Simulation summary

When ordered Al0.5In0.5B2 (Pmma, #51) ((2+2) SL) is calculated with DFT-PBEsol, the E_f is 0.31 eV atom⁻¹.

We ran GAM on HfTiIr (Imma) and found that its average volume per atom is 17.3 Å3/atom.

We ran DFT-PBEsol on ordered Ba0.5Ca0.5Mg2Sb2 (Cmme, #67) ((2+2) SL) (remark: doubtful: the gap is so narrow that the bands may be crossed or inverted) and found that its calculated bandgap is 0.10 eV.

We ran DFT-PBEsol on Mg4RhAu2Ag (R-3m, #166) and found that its E_f is -0.48 eV atom⁻¹.

When ordered Ca3Sn0.5Ge0.5O (P4/mmm, #123) ((1+1) SL) is calculated with DFT-HSE06, the ρ is 3.530 g/cm^3, the nearest-neighbor distance averaged over all atoms is 2.585 Å, the unit-cell edge length a is 6.759 Å, the lattice constant c is 4.775 Å, the average distance d_avg from Sn to the 12 nearest atoms is 3.394 Å and the average distance d_avg from Ge to the 12 nearest atoms is 3.363 Å.

We ran r2SCAN+D3(BJ) on Sc4AuCu2Cd (R-3m, #166) and found that its density of electronic states g(E) within roughly 0.4 eV on either side of the Fermi level is 0.720 states/eV per atom.

We ran WC on NaTbSe2 (R-3m) and found that its net spin moment is 1.50 μB/atom.

When NdCo2In (Pmma, #51) is calculated with DFT-PBEsol, the unit-cell edge length a is 5.019 Å, the b lattice parameter is 4.007 Å, the lattice constant c is 7.055 Å, the ρ is 8.822 g/cm^3, the nearest-neighbor distance averaged over all atoms is 2.521 Å and the average distance d_avg from In to the 4 nearest atoms is 2.704 Å.